Calculations on a neutral Zn vacancy in ScPtZn [Cmcm] (36-atom cell) with HSE06 yield a density of states within about 0.4 eV of the Fermi level of 0.400 states/eV per atom.
With r²SCAN, we obtain for Sc₄Si₂C [Fmmm, orthorhombic] a volume of 18.9 Å³ per atom.
With r²SCAN, we obtain for a neutral Sc vacancy (V_Sc) in full-Heusler PbPd₂Sc (32 atoms/cell) a density of states within about 0.4 eV of the Fermi level of 0.490 states/eV per atom.
With r²SCAN, we obtain for BiAcKCsTe₄ [P2/m, monoclinic] a bulk modulus of 25 GPa.
Calculations on a Zn-on-Al substitution (Zn_Al) (9-fold site) in Al₃Cu₂La₃ [P2₁/m, monoclinic] (1 of 12 replaced) with PBEsol yield a density of states within about 0.4 eV of the Fermi level of 0.771 states/eV per atom.
With PBEsol, we obtain for a neutral Si vacancy (V_Si) in Pd₂ZrSi₂ [I4/mmm, tetragonal] (25 atoms/cell) a density of states within about 0.4 eV of the Fermi level of 0.544 states/eV per atom.
Calculations on CuFeZr₃(100) [C2/m, monoclinic] (thickness t = 7.8 Å) with LDA yield a work function of 3.21 eV.
Calculations on the (100) surface of TlSe-type InGaSe2 [I4/mcm] (8.1 Å film) with PBEsol yield a surface energy of 0.15 J/m².
Calculations on NbTa₆N₇ [Amm2, orthorhombic] with r²SCAN yield a density of states within about 0.4 eV of the Fermi level of 0.045 states/eV per atom.
Calculations on ZnCd₃STe₃ [Amm2, orthorhombic] with SOGGA yield a calculated gap between filled and empty levels of 0.000 eV.
Calculations on a neutral Sc vacancy (V_Sc) (3-fold site) in InSc₆S₄ [P2₁/m, monoclinic] (44 atoms/cell) with PBEsol yield a density of states within about 0.4 eV of the Fermi level of 0.557 states/eV per atom.
With BEEF-vdW, we obtain for a neutral Te vacancy (V_Te) (site 6 of 7) in Zn₈STe₇ [R3m, rhombohedral] (48-atom supercell, referenced to the pure elements) (remark: doubtful: it includes the strain energy of another functional's geometry) a defect formation energy of 2.47 eV.